First-principles data

Ca2N/ML MoS2 contact; r²SCAN+rVV10 with HSE06 band edges (remark: this method failed a lab check: a barrier's change between two contacts, against spectra); ΦBn: 0.316 eV; ΦBp: 1.762 eV
CuZn(110) on ZrO2(101) (tetragonal zirconia structure); r²SCAN+rVV10 with HSE06 band edges; ΦBn: 1.66 eV
ScAg contact to GaN(0001); r²SCAN with HSE06 band edges (remark: this method failed its lab check); ΦBn: 0.99 eV; ΦBp: 2.16 eV
a-Ga0.7Zr0.3O1.65/SiGe interface; r²SCAN with hybrid band edges (remark: a learned potential made the glass; this method failed its lab check); band offset CBM(insulator) − CBM(semiconductor): 0.588 eV; band offset VBM(semiconductor) − VBM(insulator): 3.833 eV
a-BaO/InAs interface; r²SCAN with hybrid band edges (remark: a learned potential made the glass; this method failed its lab check); band offset CBM(insulator) − CBM(semiconductor): 2.493 eV; band offset VBM(semiconductor) − VBM(insulator): 0.967 eV
a-Si0.8In0.2O1.9/In2AsP interface; r²SCAN with hybrid band edges (remark: a learned potential made the glass; this method failed its lab check); band offset CBM(insulator) − CBM(semiconductor): 2.47 eV; band offset VBM(semiconductor) − VBM(insulator): 3.878 eV
R-3m Bi(0001) on Fm-3m CeO2(111); r²SCAN+rVV10 with HSE06 band edges (remark: this method failed a lab check: a barrier's change between two metals on one substrate); ΦBn: 0.77 eV; ΦBp: 2.71 eV
Ta2Se/ML HfS2 contact; r²SCAN+rVV10 with HSE06 band edges (remark: this method failed a lab check: a barrier's change between two contacts, against spectra); ΦBn: 0.229 eV; ΦBp: 1.824 eV
H-phase Ti2AlN(0001) contact on tetragonal InGaP2(100) [zincblende (110)]; r²SCAN+rVV10 with HSE06 band edges (remark: this method failed a lab check: a barrier's change between two metals on one substrate); ΦBn: 0.63 eV; ΦBp: 1.15 eV
tetragonal Nb5Se4(110) contact on rhombohedral MoS2(0001); r²SCAN+rVV10 with HSE06 band edges (remark: this method failed a lab check: a barrier's change between two metals on one substrate); ΦBn: 0.33 eV; ΦBp: 1.08 eV
hexagonal Ti2AlC(0001) contact on rhombohedral InF3(0001); r²SCAN+rVV10 with HSE06 band edges (remark: this method failed a lab check: a barrier's change between two metals on one substrate); ΦBn: 1.05 eV; ΦBp: 5.39 eV
TiTe2/ML WS2 contact; r²SCAN+rVV10 with HSE06 band edges (remark: this method failed a lab check: a barrier's change between two contacts, against spectra); ΦBn: 1.158 eV; ΦBp: 0.909 eV
Y3Si5 contact to Si(111), with segregated Te; r²SCAN with HSE06 band edges (remark: this method failed its lab check); ΦBn: 0.15 eV; ΦBp: 0.97 eV
Y3Au2 on c-BN(110); r²SCAN with HSE06 band edges (remark: this method failed its lab check); ΦBn: 2.64 eV; ΦBp: 3.14 eV
Nb3In contact to Si(001); r²SCAN with HSE06 band edges (remark: this method failed its lab check); ΦBn: 0.37 eV; ΦBp: 0.75 eV
Zn(0001) on MgTiO3(10−14) (ilmenite structure); r²SCAN+rVV10 with HSE06 band edges; ΦBn: 0.90 eV
CuSe2 contact to H-terminated diamond(001); r²SCAN with HSE06 band edges (remark: this method failed its lab check); ΦBn: 4.88 eV; ΦBp: 0.41 eV
trigonal Sc2C(0001) contact on orthorhombic RuGa2(111); r²SCAN+rVV10 with HSE06 band edges (remark: this method failed a lab check: a barrier's change between two metals on one substrate); ΦBn: 0.83 eV; ΦBp: -0.24 eV
hexagonal Yb3Si5(10-10) contact on orthorhombic MoO3(100); r²SCAN+rVV10 with HSE06 band edges (remark: this method failed a lab check: a barrier's change between two metals on one substrate); ΦBn: 0.19 eV; ΦBp: 3.01 eV
ErSi contact to InGaAs2(001); r²SCAN with HSE06 band edges (remark: this method failed a lab check: a barrier's change between two contacts on one III–V crystal; this method failed a lab check: a barrier's change between two nitrides or other such compounds on Si or Ge; 4f levels left out); ΦBn: -0.32 eV; ΦBp: 0.84 eV
YAu on AlN(000-1); r²SCAN with HSE06 band edges (remark: this method failed its lab check); ΦBn: 2.02 eV; ΦBp: 3.59 eV
WGe2 contact to c-BN(110); r²SCAN with HSE06 band edges (remark: this method failed its lab check); ΦBn: 3.16 eV; ΦBp: 2.62 eV
S substituting for Si at the NiSi(100)/Si(111) interface, impurity sheet density 1.3×10¹⁴ cm⁻²; r²SCAN (remark: an idealized interface; this method failed its lab check); electron Schottky barrier height: 0.26 eV; hole Schottky barrier height: 0.51 eV
RuO2 contact to BP(110); r²SCAN with HSE06 band edges (remark: this method failed a lab check: a barrier's change between two contacts on one III–V crystal; this method failed a lab check: a barrier's change between two nitrides or other such compounds on Si or Ge); ΦBn: 1.42 eV; ΦBp: 0.53 eV
a-Al0.9Sr0.1O1.45/GaN interface; r²SCAN with hybrid band edges (remark: a learned potential made the glass; this method failed a lab check: barrier for electrons); band offset CBM(insulator) − CBM(semiconductor): 2.27 eV
tetragonal Pt2Si(100) contact on cubic BaS(100); r²SCAN+rVV10 with HSE06 band edges (remark: this method failed a lab check: a barrier's change between two metals on one substrate); ΦBn: 0.87 eV; ΦBp: 2.19 eV
CuGa2 on GaAs(110); r²SCAN with HSE06 band edges (remark: this method failed its lab check); ΦBn: 0.81 eV; ΦBp: 0.42 eV
VSi2 contact to Si(110), with segregated Sr; r²SCAN with HSE06 band edges (remark: this method failed its lab check); ΦBn: 0.31 eV; ΦBp: 0.81 eV
hexagonal MnBi(10-10) contact on stannite-type Cu2CdGeTe4(110); r²SCAN+rVV10 with HSE06 band edges (remark: this method failed a lab check: a barrier's change between two metals on one substrate); ΦBn: 0.20 eV; ΦBp: 0.32 eV
RhIn contact to diamond(110); r²SCAN with HSE06 band edges (remark: this method failed its lab check); ΦBn: 4.13 eV; ΦBp: 1.17 eV
Ni3Sn4 on 3C-SiC(001); r²SCAN with HSE06 band edges (remark: this method failed its lab check); ΦBn: 0.66 eV; ΦBp: 1.56 eV
CuAl2 contact to α-Ga2O3(0001); r²SCAN with HSE06 band edges (remark: this method failed its lab check); ΦBn: -0.69 eV; ΦBp: 5.31 eV